DFT results

compound; space group; case; functional; p contribution to the site's PAW-sphere spin magnetisation [electrons]
monoclinic HfO2; P21/c, No. 14; scandium–lithium complex (Sc(Hf)–Li(i)), charge +1, spin 1/2, about C1 symmetry, nucleus: O with 1 Li at 2.14 Å, 1 Sc at 2.19 Å and 2 Hf at 2.21 to 2.27 Å, with the most spin; HSE06; 0.642
aluminum nitride AlN; -; yttrium–vacancy complex (Y(Al)–V(N)), charge +2, spin 1/2, about Cs symmetry, nucleus: N with 4 Al at 1.85 to 1.94 Å, 1.85 Å from the atom with the most spin, mean of 2 alike; HSE06; 0.011